Computed values

With r²SCAN, we obtain for an O atom (bonded to 4 In; 3.64 Å from the defect) at an O vacancy (charge +2; the missing O was bonded to 3 In; nearest metals In at 2.3 Å, In at 2.4 Å, In at 3.3 Å, In at 3.4 Å and In at 4.0 Å) in amorphous In2O3 (remark: not checked against measurements; a learned potential made the glass; includes a lasting rearrangement of the glass; without the cell's charged background, about 0.2 eV higher per unit of positive charge; with the core hole its sign may differ) an O 1s binding energy shift without final-state effects, relative to the O average in the defect-free film of 0.28 eV and an initial-state O 1s core-level shift (CLS) from the same atom's binding energy in the pristine structure of 0.04 eV.
With r2SCAN+rVV10, we obtain for one CH4 molecule in amorphous GeS2 (at one cell's lowest site, centred 3.77 Å from the nearest atom of the undisturbed glass, closest contact H to S 3.24 Å, at rest) (remark: a learned potential made the glass) a 7th highest harmonic frequency of the guest (host atoms fixed) of 1310 cm-1, a 8th highest harmonic frequency of the guest (host atoms fixed) of 1300 cm-1, a 9th highest harmonic frequency of the guest (host atoms fixed) of 1300 cm-1, a 10th highest harmonic frequency of the guest (host atoms fixed) of 120 cm-1 and a 11th highest harmonic frequency of the guest (host atoms fixed) of 90 cm-1.
Calculations on one impact of a neutral 25 eV Ar atom on Si(111), with one CH3 on each top Si atom (incident along the normal, aimed at a point 0.1 Å from the highest Si atom, on a line that passes 0.96 Å from H 2.3 Å above the top and 0.99 Å from H 2.3 Å above the top, slab at 0 K) with r²SCAN (remark: not checked against measurements; a longer run might end differently; one trajectory, not a mean) yield a net energy change of the relaxed slab plus any departed species at rest, relative to the pristine slab and the free projectile of 6.19 eV.
With harmonic transition-state theory on rev-vdW-DF2, we obtain for the reaction H2* → 2 H* on Si-terminated Mo3Si(110) precovered with 8.9 Si per nm² (1.35 nm² cell) (remark: this method missed its lab check on clean surfaces' barriers; DFT didn't follow the whole path) a log10 of the forward rate coefficient in s⁻¹ at 200 °C of 7.0, a log10 of the forward rate coefficient in s⁻¹ at 300 °C of 7.8, a log10 of the forward rate coefficient in s⁻¹ at 400 °C of 8.3, a log10 of the site-normalized backward rate constant in s⁻¹ at unit coverages, 300 °C of 4.6 and a log10 γ at 300 °C, γ = reaction probability per gas-surface collision of -3.9.
With PBEsol ΔSCF on HSE06 geometries, we obtain for a Ga atom (bonded to 4 N at 1.91 to 1.95 Å; 3.8 Å from the defect's centre; 1.0 Å into the GaN from the interface at the Ga face (0001) of GaN) at interstitial H (charge -1; 2.3 Å into the Al0.25Ga0.75N from the interface at the Ga face (0001) of GaN) in a stack of Al0.25Ga0.75N grown pseudomorphically on GaN(0001) (remark: atoms' shifts narrowly missed their lab check; one small model of the interface; the alloy is an ordered stand-in) a Ga 2p binding energy shift referenced to the average in the interior of defect-free GaN of -0.38 eV, a gallium 2p chemical shift excluding final-state screening, referred to the average photoemission line inside the GaN without the defect of -0.37 eV and a Ga 2p final-state shift vs. the average peak position in the interior of the pristine GaN of -0.01 eV.
With harmonic transition-state theory on RPBE//rev-vdW-DF2, we obtain for the reaction Ru(cyclo[CH2CHCHCHCHCH])* → Ru* + cyclo[CH2CHCHCHCHCH]* on Ru(10-15) precovered with 11.8 O per nm² (cell cross-section 1.35 nm^2) (remark: the layer rearranges into a higher form than its reference, and a lower one may exist; an adsorbed state may be short-lived; the barrier may be too high, as the path starts above the reactants' lowest state; the search may have missed a lower arrangement of the layer; a lower path may have been missed; only an estimate, as no saddle converged) a log10 of the site-normalized backward rate constant in s⁻¹ at unit coverages, 300 °C of -0.8.
With HSE06, we obtain for a N interstitial paired with Fe substituting for Ga (N_{i}–Fe_{Ga}) in α-gallium nitride (most stable configuration of each charge state) (remark: not checked against measurements) a P_min (q = 0), lowest principal value of the elastic dipole tensor Pij (P > 0 for expansion) of 7.4 eV, an intermediate eigenvalue of the elastic dipole tensor in charge state 0 (positive for lattice expansion) of 11.2 eV and a largest principal value of the elastic dipole tensor in charge state 0 (positive for lattice expansion) of 21.1 eV.
Calculations on Y–O bond cleavage in Y(OH)F(H2O)-OY(OH)2(H2O) (a cluster model of Y2O3) by HF in aqueous solution (1 M etchant, 3 more waters treated explicitly, bond from the metal to the incoming group forms first) with B3LYP-D4/C-PCM (remark: this method missed its lab check; the metal has fewer neighbors than in many solids, so may react far more easily than its film; the metal may hold too few waters; ωB97M-V's barriers on metals are below measured ones; forms with a further bridge, which can be much lower, were left out) yield a free energy rise between the two structures that determine the ωB97M-V barrier (25 °C) of 27.1 kJ mol⁻¹.